r²SCAN predicts that Nb$_3$CuC (space group Cmcm) has a lightness (L*) of 79, a CIELAB red-green coordinate a* of 0.00, a CIELAB b* of 6 and a CIELAB chroma of 6.
r²SCAN predicts that Hf$_3$RhN (space group Cmcm) has a lightness (L*) of 77, a CIELAB red-green coordinate a* of -1, a CIELAB b* of 8 and a CIELAB chroma of 8.
r²SCAN gives Ca2NiAu3Al4 (space group P-4m2) a lightness (L*) of 82, a CIELAB red-green coordinate a* of 2, a CIELAB b* of 0.00 and a CIELAB chroma of 2.
r²SCAN gives CaZrCu$_2$ (space group P4/mmm) a lightness (L*) of 75, a CIELAB red-green coordinate a* of 2, a CIELAB b* of 8 and a CIELAB chroma of 8.
r²SCAN gives Y$_2$Ni$_4$AuGe$_3$ (space group P-4m2) a lightness (L*) of 79, a CIELAB red-green coordinate a* of -3, a CIELAB b* of 11 and a CIELAB chroma of 11.
r²SCAN gives V$_6$RhAs (space group Pm-3) a lightness (L*) of 85, a CIELAB red-green coordinate a* of 0.00, a CIELAB b* of 4 and a CIELAB chroma of 4.
r²SCAN gives VNiRuIr (space group Pmmm) a lightness (L*) of 88, a CIELAB red-green coordinate a* of -1, a CIELAB b* of 2 and a CIELAB chroma of 3.
r²SCAN gives Ti$_3$Ir$_2$Si$_3$ (space group Cmcm) a lightness (L*) of 77, a CIELAB red-green coordinate a* of 0.00, a CIELAB b* of 3 and a CIELAB chroma of 3.
r²SCAN gives LiRhP (space group P4/nmm) a lightness (L*) of 67, a CIELAB red-green coordinate a* of -4, a CIELAB b* of -11 and a CIELAB chroma of 12.
r²SCAN predicts that Pt$_2$Cu$_5$Au$_2$ (space group C2/m) has a lightness (L*) of 82, a CIELAB red-green coordinate a* of 1, a CIELAB b* of 6 and a CIELAB chroma of 6.
r²SCAN predicts that AgPd$_6$Se$_8$ (space group R-3) has a lightness (L*) of 79, a CIELAB red-green coordinate a* of -1, a CIELAB b* of 3 and a CIELAB chroma of 3.
r²SCAN predicts that La$_3$Ag (space group P4/mmm) has a lightness (L*) of 86, a CIELAB red-green coordinate a* of -1, a CIELAB b* of 5 and a CIELAB chroma of 5.
r²SCAN gives cubic perovskite BaRuO$_3$ (space group Pm-3m) a lightness (L*) of 45, a CIELAB red-green coordinate a* of 1, a CIELAB b* of -21 and a CIELAB chroma of 21.
r²SCAN predicts that BaMg6Ag2 (space group P4/mmm) has a lightness (L*) of 91, a CIELAB red-green coordinate a* of 0.00, a CIELAB b* of -3 and a CIELAB chroma of 3.
r²SCAN gives Y$_3$ZrNi$_8$ (space group R3m) a lightness (L*) of 83, a CIELAB red-green coordinate a* of 3, a CIELAB b* of 6 and a CIELAB chroma of 6.
r²SCAN predicts that RhAl6Si2 (space group P-62m) has a lightness (L*) of 85, a CIELAB red-green coordinate a* of 0.00, a CIELAB b* of -3 and a CIELAB chroma of 3.
r²SCAN predicts that Pd$_2$InGe (space group P2$_1$/m) has a lightness (L*) of 80, a CIELAB red-green coordinate a* of 1, a CIELAB b* of 1 and a CIELAB chroma of 2.
r²SCAN predicts that SrAg$_2$GaSn (space group Imm2) has a lightness (L*) of 80, a CIELAB red-green coordinate a* of -2, a CIELAB b* of -3 and a CIELAB chroma of 3.
r²SCAN gives BaMgZn$_2$In$_2$ (space group P-3m1) a lightness (L*) of 83, a CIELAB red-green coordinate a* of -1, a CIELAB b* of -1 and a CIELAB chroma of 1.
r²SCAN gives SrCaMg2Sn2 (space group P-3m1) a lightness (L*) of 80, a CIELAB red-green coordinate a* of -4, a CIELAB b* of 4 and a CIELAB chroma of 5.
r²SCAN+rVV10 gives Ag$_6$CdTe$_4$ (space group I-42m) a lightness (L*) of 69, a CIELAB red-green coordinate a* of 1, a CIELAB b* of -5 and a CIELAB chroma of 5.
r²SCAN+rVV10 predicts that Ba$_{11}$Sb$_{10}$ (space group Immm) has a lightness (L*) of 69, a CIELAB red-green coordinate a* of -1, a CIELAB b* of 2 and a CIELAB chroma of 3.
r²SCAN gives Mg2Zr3Rh3 (space group P63/mcm) a lightness (L*) of 81, a CIELAB red-green coordinate a* of 1, a CIELAB b* of 3 and a CIELAB chroma of 3.
r²SCAN gives IrAuZn$_2$ (space group I4/mmm) a lightness (L*) of 80, a CIELAB red-green coordinate a* of 0.00, a CIELAB b* of 7 and a CIELAB chroma of 7.